Calculated properties

Hg3CdSe4 (I-42m) | r2SCAN | bulk modulus: 50 GPa
InPt8 (I4/mmm), (001)-oriented surface, 3.9 Å slab | PBEsol | E_surf: 2.05 J/m2
Zn5NbZr4 (P4/mmm), (110)-oriented surface, 4.8 Å slab | HSEsol | electronic DOS in a window of about ±0.2 eV centered on the Fermi energy: 0.785 states/eV per atom
CoIr (P-3m1), (10-11)-oriented surface, 8.8 Å slab | r2SCAN (remark: doubtful) | E_surf: 2.79 J/m2
RhRb5SeO2 (P4/mmm) | r2SCAN | highest spin magnetic moment among all atomic sites: 1.399 Bohr magnetons
GaAgOS (P21/c), (001)-oriented surface, 5.8 Å slab | PBEsol | ionization energy: 6.07 eV
CoIr2Ru (P4/mmm) | MACE-MPA-0 (machine-learned potential) | ΔE_f: 0.01 eV atom⁻¹
Rb2SbF5 (Cmcm), Ge substituting for Sb, 1 in 4 | HSE06 | calculated largest eigenvalue gap in the neighborhood of the Fermi level: 2.507 eV | calculated E_gap (HOMO-LUMO): 2.507 eV | M_tot per cell: 1 Bohr magnetons | highest spin magnetic moment among all atomic sites: 0.185 Bohr magnetons
zinc-blende GaP (F-43m), Bi substituting for P, 1 in 16 | r2SCAN | energy of substitution: 1.80 eV
InNa5S4 (P21/m), (001)-oriented surface, 15.6 Å slab | HSE06 | EA: 1.65 eV
Zn3HgS3Te (P3m1), P_Te, sublattice concentration 1/4 | HLE17 (remark: doubtful: the moment doesn't fit the electron count, so bands are partly filled on this k-mesh) | M_tot per cell: 0.582 Bohr magnetons | highest spin magnetic moment among all atomic sites: 0.100 Bohr magnetons
Li3CuCl4 (R3m), (11-20) surface, 3.8 Å film | HSE06 | E_surf: 0.16 J/m2